DFT results

Within PBEsol, barium holmium tantalate (space group No. 225) is found to have an average volume per atom of 14.8 Å³ per atom.
V substituting for Y (site 2 of 2) in YSi3 (space group I4/mmm) (1 in 8) was studied in r2SCAN, where its spin polarisation near the Fermi level equals 6.83 %.
A neutral zirconium monovacancy in Zr4ZnGa (space group No. 124) (24-atom cell, chemical potentials of the pure elements) was studied in LDA (remark: doubtful: it includes the strain energy of another functional's geometry), where its energy of formation equals 3.58 eV.
an yttrium fluoroselenide(11-20) slab (space group No. 194) (7.9 Å thin film) was studied in HSE06, where its specific surface energy equals 0.62 J m-2.
VTa3NbC5 (space group No. 160) was studied in PBEsol, where its E_f equals -0.62 eV atom⁻¹.
a Ni3Ge2(0001) slab (space group No. 166) (6.1 Å thin film) was studied in LDA, where its DOS within ~0.2 eV of EF equals 0.666 states/eV per atom.
Within PBEsol, Sc2GeS (space group No. 166) is found to have a minimum optical phonon frequency ω_min at the Γ point (imaginary modes negative) of 189.5 cm^-1.
a GdSn2(010) slab (space group No. 63) (8.1 Å thin film) was studied in WC, where its total magnetic moment per atom equals 2.38 Bohr magnetons per atom.
ScTiCo2 (space group No. 123) was studied in PBEsol (remark: without LO-TO splitting), where its highest optical phonon frequency at Γ equals 316 cm^-1.
Within LAK, delafossite copper indium oxide is found to have a calculated max. energy gap near EF of 0.846 eV and a calculated electronic gap between occupied and empty levels of 0.846 eV.
The (001) surface of Ba4PdAu (space group C2/c) (6.4 Å film) was studied in PBEsol, where its specific surface energy equals 0.35 J m-2.
CaSnSeO6 (space group No. 149) was studied in r2SCAN, where its hole effective mass mh* harmonically averaged over directions equals 3.929 m₀.